Simulation summary

PET-OMat-S (machine-learned potential) run on La₂CoGa (R3m, rhombohedral) finished: bulk modulus B = 26 GPa
DFT (PBEsol) run on WSi₂C₃ (P3m1, trigonal) finished: bulk modulus B = 232 GPa